Computed values

ZrSSe (P3m1) by PBE+D3(BJ) → lowest zone-centre optic mode frequency (negative when imaginary) 116.6 cm-1